G₀W₀@r²SCAN gives In4MgN5 (I-4) a G0W0 band narrowing at the Fermi level (r2SCAN starting point) of 2 %, an occupied quasiparticle bandwidth from one-shot GW on r2SCAN of 5.46 eV and a G0W0 quasiparticle weight at the Fermi level (r2SCAN starting point) of 0.57.
r²SCAN, at 300 K with vibrations predicts that FeSi-type RuSi (P213) has a V(300 K) from r2SCAN with phonon contributions of 13.10 Å^3/atom.
DFT-r2SCAN predicts that O3TaZn (10-1) (P-1) has an E_surf of 0.62 J/m2.
r²SCAN+rVV10 gives Hg2PoTe (P2/m) a density ρ of 8.92 g/cc, a signed distance to the hull of all other phases (positive above) of 14 meV per atom and a cohesion energy of 1.70 eV/atom.
DFT-HSE06 predicts that SnSi2O6 (C2/c) has a calculated direct gap Eg^dir of 5.33 eV.
rev-vdW-DF2 gives Mo6O20Zr (P-1) a density ρ of 4.11 g/cc and a signed distance to the hull of all other phases (positive above) of 30 meV per atom.
DFT-r2SCAN gives AlKZn12 (Fm-3c) an elastic shear modulus of 43 GPa and a Young's modulus of 108 GPa.
r²SCAN+rVV10 predicts that OsPr6Te2 (P-62m) has an average volume per atom of 29.6 Å^3/atom.
DFT-r2SCAN predicts that BiO4Sr2 (Pbam) has a calculated Eg of 0.00 eV.
r²SCAN+rVV10 gives BiSc2Te (210) (Pbcm) an E_surf of 0.92 J/m2.
HSE06, with r²SCAN's spin-orbit correction predicts that BiCaO3 (R3) (wavelength: 430, thickness: 400, diameter: 20, bias: 0.8, gap: HSE06, bands: semilocal) has a calculated energy gap of the photodiode's absorbing layer of 1.69 eV.
Boltzmann transport at a constant relaxation time (r²SCAN's bands fitted to HSE06's, with spin-orbit coupling) predicts that AuNa2P (Cmcm) (temperature: 600, bands: hse06, doping: 19) has a S (ne = 10¹⁹ cm⁻³, T = 600 K, constant τ) of -280 μV/K, a conductivity effective mass m*c for 10¹⁹ cm⁻³ n-type doping at 600 K of 0.21 m0, a Fermi surface complexity factor at an electron concentration of 10¹⁹ cm⁻³ and 600 K of 2.9, a (S²σ)_max for electron doping (CRTA, τ = 10 fs, T = 600 K) of 17.2 μW/(cm K²), a maximum n-type power factor along the best axis at 600 K (τ = 10 fs) of 41.0 μW/(cm K²) and a thermoelectric power factor (PF) anisotropy ratio, best/worst axis, with electron doping optimized for the best axis (T = 600 K) of 11.6.
DFT-r2SCAN gives AlNSi2Zr5 (C2/c) an elastic shear modulus of 94 GPa and a Young's modulus of 233 GPa.
DFT-r2SCAN gives B2Co5Ga (I4/mcm) a calculated Eg of 0.00 eV.
time-dependent r²SCAN predicts that CRe2W (P3m1) has an energy of the dominant peak in the electron energy-loss spectrum from time-dependent DFT of 28.0 eV.
HSE06, with r²SCAN's spin-orbit correction predicts that hexagonal zinc telluride (P63mc) (wavelength: 355, thickness: 2000, diameter: 50, bias: 3, gap: HSE06, bands: semilocal) has a calculated energy gap of the photodiode's absorbing layer of 2.18 eV.